DFT results

r2SCAN run on zinc blende SiGe, manganese incorporated on the silicon sublattice, an ordered alloy, in its lowest form at each charge (remark: not checked against measurements) finished: relaxation volume (charge -2, Fermi level at the valence band top) = 6.9 Å³, relaxation volume (charge -2, Fermi level at the conduction band bottom) = 12.5 Å³, slope of the formation energy with tensile biaxial strain in the (001) plane (charge -2, Fermi level at the valence band top) = -47 meV/%, slope of the formation energy with tensile strain under uniaxial stress along [110] (charge -2, Fermi level at the valence band top) = -23 meV/%
LC-ωPBE-D3(BJ)/SMD//B3LYP-D4 with no outer waters run on aqueous conversion of [Fe(CN)5(H2O)]³⁻ (octahedral, singlet, ligand bound by 5 C) to [Fe(CN)5]³⁻ (trigonal bipyramidal, quintet, ligand bound by 5 C), balanced by liquid water; ligand, in any protonation state: cyanide (remark: not checked against measurements; a species may have a lower form) finished: standard Gibbs energy change at 25 °C = 71.2 kJ/mol
r²SCAN+rVV10 run on w-GaN:Y with Y at 33.3% of cation sites, (0001) film at -1% biaxial strain, one quasi-random Ga32Y16N48 cell (remark: not checked against measurements) finished: static permittivity perpendicular to c (at fixed strain) = 11.47, static permittivity along c (at fixed strain) = 14.26
HSE06 ΔSCF run on SiO2 on polar 4H-SiC surfaces, C atom (bonded to 4 Si at 1.86 to 1.90 Å; 3.1 Å from the defect's centre; 6.4 Å into the 4H-SiC from the interface at the Si face (0001) of 4H-SiC) at Si on C's site (charge 0; 6.4 Å into the 4H-SiC from the interface at the Si face (0001) of 4H-SiC) in a stack (remark: atoms' shifts narrowly missed their lab check; one small model of the interface) finished: core-level C 1s binding-energy shift (relative to the mean line inside the 4H-SiC without the defect) = -0.03 eV
LAK + Landauer transport run on Σ3 (111)[1-10] symmetric tilt grain boundary of CsCl-structured NiAl with N in interstitial sites, 1.76 solute atoms per nm² (remark: the same calculation in r2SCAN missed its lab check on pure metals' clean boundaries; may not be converged) finished: specific resistance added to the clean boundary's = 0.173 fΩ m², specific resistance = 0.891 fΩ m², mean electron reflection probability = 49.0 %, Landauer conductance per area = 0.5500 ×10¹⁵ S/m²
r²SCAN on r²SCAN+rVV10 geometries run on gaseous benzotriazole, C atom (bonded to H and 2 C; C-C 1.38 to 1.39 Å), isolated molecule finished: Bader charge of C (ground state) = -0.10 e, Bader charge of C (with the core hole, counting its charge) = -1.24 e
r²SCAN+rVV10 run on tetragonal (P42/nmc) phase of HfO2 doped with Lu on 12.5% of cation sites, with 3.12% of the O sites vacant for charge compensation, stress-free, one quasi-random Hf28Lu4O62 cell (remark: not checked against measurements; the tetragonal cell is distorted, and is tetragonal only on average) finished: mean optical permittivity = 4.67
harmonic transition-state theory on RPBE//rev-vdW-DF2 run on surface dissociation step CH2NH* + * → CHNH* + H* on Hf/N-terminated HfN(100) (remark: the program warned about an electronic state) finished: log10 of the forward rate constant in s⁻¹ (200 °C) = 5.4, log10 of the forward rate constant in s⁻¹ (300 °C) = 6.7, log10 of the forward rate constant in s⁻¹ (400 °C) = 7.6, log10 of the backward rate constant in s⁻¹ (300 °C, per site at unit coverages) = 7.2, log10 of the reaction probability per collision from the gas (300 °C) = 0.0
B2GP-PLYP-D3(BJ)//ωB97X-D3(BJ) run on the gas-phase dissociative electron attachment e⁻ + CH2NHMe → CH2=NH + CH3⁻, parent molecule: methylaminomethyl radical (remark: not checked against measurements) finished: thermochemical threshold energy at 0 K = 0.87 eV
r²SCAN+rVV10//rev-vdW-DF2 run on SiH2Cl2 on Si-terminated C54-TiSi2(111) (remark: the same calculation in rev-vdW-DF2 missed its lab check on binding energies; some starts fell apart, so it may be short-lived) finished: harmonic free energy of adsorption at 10 Pa (200 °C) = 0.71 eV, harmonic free energy of adsorption at 10 Pa (300 °C) = 0.95 eV, harmonic free energy of adsorption at 10 Pa (400 °C) = 1.19 eV
r²SCAN+rVV10 run on antipolar orthorhombic (Pbca) HfO2 with La on 3.12% of the cation sites, Al on 3.12% of the cation sites and compensating vacancies on 1.56% of the O sites, stress-free, one quasi-random Hf30LaAlO63 cell finished: effective coordination number of O = 3.4, mean bond length of O = 2.124 Å
CCSD(T)//PBE0-D3(BJ) run on gas-phase reaction BH2(OEt) → BH2 + OEt (remark: not checked against measurements) finished: bond dissociation enthalpy at 298 K = 588.4 kJ/mol
r²SCAN+rVV10 run on polar orthorhombic Hf0.25Zr0.75O2 (space group 29) with cation-site Y at 12.5% and compensating O vacancies on 3.12% of the O sublattice, stress-free, one quasi-random Zr21Hf7Y4O62 cell (remark: a more distorted form of the stress-free polar phase is lower) finished: mean Born effective charge of Y = 3.96 e, mean Born effective charge of Zr = 5.28 e, mean Born effective charge of Hf = 5.18 e, mean Born effective charge of O = -2.63 e
HSE06-D3(BJ)//r²SCAN+rVV10 run on a-Al2O3 with an OH site density of 7.2 sites/nm², reaction O-H* + MoCp2H2 → O-MoH2(C5H5)* + CpH (MoCp2H2 = bis(cyclopentadienyl)dihydridomolybdenum) at a full inhibitor layer of bis(dimethylamino)dimethylsilane (bound by SiMe2(NMe2)2 + H* → SiC4H12N* + C2H7N; 1.8 per nm²), 1.11 nm² cell (remark: not checked against measurements; one patch of a glass that a learned potential made; the slab has a lower form) finished: transition-state energy (relative to the separated reactants) = 2.05 eV, activation barrier (from the adsorbed state) = 2.69 eV, shift of the transition-state energy by the inhibitor (inhibited less uninhibited surface, each at its best site) = 1.40 eV, reaction energy (from the separated reactants to the adsorbed products) = 1.28 eV, reaction energy (from the separated reactants to the separated products) = 1.32 eV
PBEsol run on coherent rutile TiO2/GeO2 multilayer with periodic (110) stacking, 3 and 1 cation planes in turn, stress-free (remark: not checked against measurements) finished: energy relative to 0.75 rutile TiO2 + 0.25 rutile GeO2 = 16.5 meV per formula unit
scalar-relativistic r²SCAN run on free pair of neutral chlorine and titanium atoms, lowest electronic state found, spin-unrestricted finished: expectation value of S² (1.8 Å apart) = 3.76, expectation value of S² (2 Å apart) = 3.76
HSE06 run on monoclinic gallium oxide, arsenic incorporated on the oxygen sublattice, on the O site with 3 Ga neighbours at a mean 1.87 Å, net spin 0 μB at charge +1 and 1 μB at charge 0, in a metastable form at charge 0 (remark: one charge is never the lowest (negative U)) finished: mass-weighted displacement ΔQ between the charge states (+1/0) = 3.31 amu^½ Å, largest displacement of an atom between the charge states (+1/0) = 0.47 Å
CCSD(T)//ωB97X-D3(BJ) run on gaseous AlI3, name: aluminium triiodide (remark: not checked against measurements) finished: vertical electron affinity = 0.30 eV, adiabatic electron affinity = 1.74 eV, anion vertical detachment energy = 2.62 eV
r²SCAN + T-matrix and Boltzmann transport run on β-silicon nitride, antimony incorporated on the silicon sublattice, charge +1, no free-carrier scattering, 1e20 defects/cm³ (remark: this method missed its lab check on dopants that give free carriers; this method makes the pure crystal's conductivity far too high) finished: mean phonon-defect scattering rate from the mass change alone (2 THz) = 1.9 ns⁻¹, mean phonon-defect scattering rate from the mass change alone (3 THz) = 19 ns⁻¹, mean phonon-defect scattering rate from the mass change alone (4 THz) = 76 ns⁻¹, mean phonon-defect scattering rate from the mass change alone (6 THz) = 190 ns⁻¹, mean phonon-defect scattering rate from the mass change alone (8 THz) = 90 ns⁻¹, mean phonon-defect scattering rate from the mass change alone (12 THz) = 66 ns⁻¹
r²SCAN+rVV10//rev-vdW-DF2 run on adsorbed CHCNCH on Ru(10-11) (remark: the same calculation in rev-vdW-DF2 missed its lab check) finished: formation energy (against CH4(g), NH3(g) and H2(g)) = 3.80 eV
B3LYP-D4/C-PCM run on aqueous cleavage of the Si-Si bond of SiH(OSiH3)(SiH3)-SiH3 (a cluster model of silicon's native oxide) by water, 3 further explicit waters, in pure water, associative path (remark: this method missed its lab check) finished: Gibbs energy rise at 25 °C (between the two points that set ωB97M-V's barrier) = 118.2 kJ/mol
r²SCAN + Landauer transport run on hcp Ru(0001)/TaN(001)/hcp Ru(0001) sandwich with 4 atomic layers of rock-salt TaN, listed from the bottom up, matched at 15:10:15 surface cells, strained by up to 1.8%, each crystal's close-packed rows turned from the last one's by 4° then 4° (remark: this method missed its lab check on sharp joins of pure metals; an idealized interface) finished: specific resistance = 5.79 fΩ m², mean electron reflection probability = 90.7 %, Landauer conductance per area = 0.1566 ×10¹⁵ S/m²
r²SCAN + a Boltzmann size-effect model run on GaPdLi2 (F-43m, cubic), (001) top surface, current along [110], single crystal with fully diffuse surfaces (remark: not checked against measurements; its bulk resistivity comes from a calculation that missed its lab check) finished: square-wire resistivity at 295 K (5 nm wide) = 24.9 μΩ cm, square-wire resistivity at 295 K (10 nm wide) = 16.5 μΩ cm, square-wire resistivity at 295 K (20 nm wide) = 12.4 μΩ cm
rev-vdW-DF2 run on Mo(PF3)6 adspecies on the Si termination of tetragonal MoSi2(112) (remark: this method missed its lab check) finished: adsorption energy (negative if bound) = -0.51 eV, formation energy (against Mo(s), HF(g), PH3(g) and H2(g)) = -11.97 eV
HSE06 ΔSCF on r²SCAN+rVV10 geometries run on dried amorphous SiO2 surface with strained, exposed Si and a free OH density of 1.4 nm⁻², Si atom (bonded to 3 H and N; one of 3 alike) of intact adsorbed trisilylamine, coverage 0.69 per nm² (remark: its lab check passed, but had no case like this; one small patch, and a learned potential made the glass; the surface is metastable, as it has a lower form; at best metastable, as a reacted form is lower) finished: core-level Si 2p3/2 binding energy (from the vacuum level of the adsorbate-free surface, calibrated to one measured line) = 107.83 eV, core-level Si 2p3/2 binding-energy shift (relative to the substrate's own line) = -1.02 eV
LDA run on tetragonal (P42/nmc) phase of Hf0.5Zr0.5O2 doped with Mn on 6.25% of cation sites, with 3.12% of the O sites vacant for charge compensation, stress-free, one quasi-random Hf15Zr15Mn2O62 cell (remark: not checked against measurements) finished: shortest edge of the pseudocubic cell = 5.021 Å, middle edge of the pseudocubic cell = 5.024 Å, longest edge of the pseudocubic cell = 5.089 Å
HSE06 on r²SCAN geometries run on aluminum arsenide (AlAs) (F-43m, cubic), Bi on As's site at the intrinsic stacking fault on (111), charge 0 (remark: not checked against measurements) finished: segregation energy (on the site nearest the fault plane, negative if bound) = -0.021 eV
r²SCAN+rVV10 run on acetic acid adsorbed on a free monolayer of MoS2, coverage 0.72 per nm², intact finished: net Bader charge on the adsorbate = -0.01 e, vacuum level shift on adsorption = -0.11 eV
harmonic transition-state theory on RPBE//rev-vdW-DF2 run on the reaction chain-C6* → CCCC* + C2* on Al-terminated γ-TiAl(110), chain-C6: a chain of bare carbon atoms finished: log10 of the forward rate constant in s⁻¹ (200 °C) = 1.3, log10 of the forward rate constant in s⁻¹ (300 °C) = 3.4, log10 of the forward rate constant in s⁻¹ (400 °C) = 4.9, log10 of the backward rate constant in s⁻¹ (300 °C, per site at unit coverages) = 8.2
BEEF-vdW on rescaled rev-vdW-DF2 geometries run on As in place of one Ti atom 4.2 Å below the TiN(100) surface (remark: the same calculation in rev-vdW-DF2 missed its lab check on pure metals) finished: substitution energy (As taken from gaseous AsH3 minus 3/2 H2, Ti returned to solid Ti) = 5.91 eV
RPBE on r²SCAN+rVV10 geometries run on a shorted capacitor of polar (Pca21) HfO2 (001) between Ru(0001) electrodes, 8 cation planes thick, hcp Ru strained to fit the film, abrupt single-domain model, polarization counted from cubic fluorite (remark: the same calculation in HSE06 missed its lab check; the electrode is strained by up to 6.4%) finished: electron barrier (interface that the polarization points away from) = 2.31 eV, electron barrier (interface that the polarization points toward) = 2.51 eV, hole barrier (interface that the polarization points away from) = 2.29 eV, hole barrier (interface that the polarization points toward) = 2.09 eV
r²SCAN+rVV10 run on clean Al(100) surface after uptake of 12.6 Cl atoms/nm², reaction Cl(g) → Cl(surface), 1.27 nm² cell (remark: this method missed its lab check; a rebuilt layer, which a real surface needn't reach) finished: mean reaction energy (from zero up to this coverage) = -3.71 eV